First-principles data

Crystal, Symmetry, Functional, Remark, Result
C₁₀H₁₂F₆O₆, "P2₁/c, no. 14", r²SCAN+rVV10, -, nearest neighbours (H–O) 0.98 Å; nearest neighbours (C–H) 1.09 Å; nearest neighbours (C–O) 1.21 Å; nearest neighbours (C–F) 1.34 Å
Co₃InSc₄, "P4/mmm, no. 123", r2SCAN meta-GGA, -, reflectance (450 nm) 49 %; reflectance (550 nm) 45 %; reflectance (633 nm) 44 %; reflectance (650 nm) 45 %
PtSe, "R3̄m, no. 166", r²SCAN+rVV10, -, states at the Fermi level per eV per atom of its element (Pt 5d) 0.32; states at the Fermi level per eV per atom of its element (Se 4p) 0.61
Rh₆UZr, "P4/mmm, no. 123", r2SCAN meta-GGA, -, volume 15.5 Å³/atom
Cu3Ag, P-1, r2SCAN meta-GGA, -, shear modulus 36.3 GPa; Young's modulus 100 GPa; Poisson ratio 0.38; density 9.56 g/cm³; hydrostatic bulk modulus 141 GPa; universal anisotropy index 3.3
CsCl-type zirconium cobalt, -, r2SCAN meta-GGA, -, colour CIELAB (L*) 73; colour CIELAB (a*) 1; colour CIELAB (b*) -5; colour CIELAB (C*) 5
CaGaGeLa, "Amm2, no. 38", r2SCAN meta-GGA, -, plasma frequency 2.32 eV; rms Fermi velocity 3.83 ×10⁵ m/s; resistivity times mean free path 36.5 ×10⁻¹⁶ Ω m²; lowest plasma frequency 2.09 eV; highest plasma frequency 2.43 eV; resistivity times mean free path along best axis 31.0 ×10⁻¹⁶ Ω m²
YMgInSe3, Cmcm, r²SCAN+rVV10, -, nearest neighbours (Mg–Se) 2.51 Å; nearest neighbours (Y–Se) 2.87 Å; nearest neighbours (In–Se) 3.25 Å
Br₄I₂TeTl₂, "I4/m, no. 87", r²SCAN+rVV10, -, energy above hull 5 meV/atom; cohesive energy 2.38 eV/atom; density 5.92 g/cm³; formation energy with spin-orbit coupling -0.548 eV/atom
Co₇Ga₆Zr₄, "Im3̄m, no. 229", r2SCAN meta-GGA, "metallic, and in good metals electrons carry most of the heat", bulk over shear modulus 1.83; longitudinal sound speed 5.47 km/s; transverse sound speed 3.07 km/s; mean sound speed 3.42 km/s; Debye temperature 416 K; minimum lattice thermal conductivity 1.1 W/(m K)
GaNiRuV, "I4̄m2, no. 119", r2SCAN meta-GGA, -, energy of formation -0.38 eV/atom
Ba2CdRuO6, C2/m, r2SCAN meta-GGA, -, magnetisation 0.16 T; spin polarisation at Fermi level 100 %
CuGe₂YZn, "I4̄m2, no. 119", r2SCAN meta-GGA, -, plasma frequency 4.83 eV; rms Fermi velocity 5.49 ×10⁵ m/s; resistivity times mean free path 13.1 ×10⁻¹⁶ Ω m²; lowest plasma frequency 4.17 eV; highest plasma frequency 5.93 eV; resistivity times mean free path along best axis 8.03 ×10⁻¹⁶ Ω m²
Y3PtGa3Ge2, P-62m, r2SCAN meta-GGA, -, states at Fermi level with spin-orbit coupling 0.38 per eV per atom
Ag₆In₂Sn, "P1̄, no. 2", r2SCAN meta-GGA, -, "electrons per atom (filled shells, Ag 4d) 9.8; band centre from the Fermi level (filled shells, Ag 4d) -5.16 eV; electrons per atom (filled shells, In 5s) 1.3; band centre from the Fermi level (filled shells, In 5s) -5.90 eV; electrons per atom (filled shells, In 5p) 2.5; band centre from the Fermi level (filled shells, In 5p) -3.49 eV"
C₂₅H₃₀Cl₂FeN₆O₈, "P1, no. 1", r²SCAN+rVV10, -, energy above hull 431 meV/atom; cohesive energy 4.58 eV/atom; density 1.62 g/cm³